First-principles data

PbSnTe₂ (No. 166), n-type carriers by r²SCAN with spin–orbit coupling (remark: The undoped crystal's own electrons and holes change the coefficient by 10 μV/K or more up to 10¹⁸ per cm³ at 300 K, up to 10¹⁹ at 600 K and up to 10²⁰ at 900 K, and the second set's often at heavier doping and lower temperature too. Those values, of which some even have their sign reversed, hang on the gap, and on giving electrons and holes the same relaxation time. r2SCAN usually makes a gap too narrow. HSE06 gives these bands a gap of 0.06 eV) → Seebeck coefficient S at T = 900 K and doping concentration 1e+18 cm⁻³ 30 μV K⁻¹, Seebeck coefficient S at T = 900 K and doping concentration 1e+19 cm⁻³ -28 μV K⁻¹, Seebeck coefficient S at T = 900 K and doping concentration 1e+20 cm⁻³ -171 μV K⁻¹, Seebeck coefficient S at T = 900 K and doping concentration 1e+21 cm⁻³ -107 μV K⁻¹
ordered Ba₀.₅Ca₀.₅AgP (No. 164) by r²SCAN with spin–orbit coupling (remark: The undoped crystal's own electrons and holes change the coefficient by 10 μV/K or more up to 10¹⁹ per cm³ at 600 K and up to 10¹⁹ at 900 K, and the second set's often at heavier doping and lower temperature too. Those values hang on the gap, and on giving electrons and holes the same relaxation time. r2SCAN usually makes a gap too narrow. HSE06 gives these bands a gap of 0.56 eV) → Seebeck coefficient S_a of the undoped material at 300 K 284 μV K⁻¹, Seebeck coefficient S_a of the undoped material at 600 K 154 μV K⁻¹, Seebeck coefficient S_a of the undoped material at 900 K 109 μV K⁻¹, intrinsic Seebeck coefficient along the c axis at 300 K -107 μV K⁻¹, intrinsic Seebeck coefficient along the c axis at 600 K -52 μV K⁻¹, intrinsic Seebeck coefficient along the c axis at 900 K -50 μV K⁻¹
Cu(AsF6)2 (P-1) by r²SCAN+rVV10 and HSE06 → ε_s 4.3
Sr2HoRuO6 (P21/c) by DFT-r2SCAN → one-dimensional rms displacement of Sr atoms at 298 K 0.088 angstrom, one-dimensional rms displacement of Ho atoms at 298 K 0.061 angstrom, one-dimensional rms displacement of Ru atoms at 298 K 0.053 angstrom, one-dimensional rms displacement of O atoms at 298 K 0.089 angstrom
Bi₂FePd₃O₈ (No. 2), T/K = 600 by r²SCAN+U (remark: metallic, and in good metals electrons carry most of the heat; the lattice part leaves out scattering by electrons, so may be too high) → a-axis lattice thermal conductivity of a single 100 nm grain 1.5 W/m·K, b-axis lattice thermal conductivity of a single 100 nm grain 2.1 W/m·K, c-axis κ_ph within one 100 nm crystallite 1.9 W/m·K
Y2CuP2O (C2/m), at 600 K by DFT-r2SCAN → 50% thermal conductivity accumulation frequency at 100 nm grain size 60 1/cm, 90% thermal conductivity accumulation frequency at 100 nm grain size 229 1/cm
Cr(SO₄)F (No. 15), T/K = 300 by r²SCAN+U → a-axis lattice thermal conductivity of a single 100 nm grain 5.8 W/m·K, b-axis lattice thermal conductivity of a single 100 nm grain 2.1 W/m·K, c-axis κ_ph within one 100 nm crystallite 5.2 W/m·K
Al(SO₄)(OH) (No. 15) by DFT-r2SCAN → theoretical energy gap 6.85 eV